DFT results

With PBEsol, we obtain for a (100)-oriented slab of CuRhSr₂O₆ (~10 Å thick, outermost O replaced by S) an average nearest-neighbor distance ⟨dNN⟩ of 2.033 Å, a separation of the outermost nuclei along the surface normal of 11.82 Å and a nearest-neighbour separation between a substitutional atom and the host film of 2.080 Å.